With BEEF-vdW, we obtain for dimercury diiodide (I4/mmm) a hole mass (harmonic mean over directions) of 1.248 m_e.